{"formula": "oxygen interstitial close to the amorphous La₂O₃/amorphous SiO₂ interface", "case": "on the a-La₂O₃ side, 1.8 Å from interface 1, bonds to La: 4 at charge +2, 4 at charge -2", "xc": "TASK", "remark": "one site in one model; a metastable level in HSE06; includes a wider rearrangement of the stack; the defect moves or rebonds away from this site; not converged with the cell's size; the same calculation in HSE06 missed its lab check", "(0/-1) charge transition level above the a-La₂O₃ VBM [eV]": 1.23, "(-1/-2) charge transition level above the a-La₂O₃ VBM [eV]": 0.56}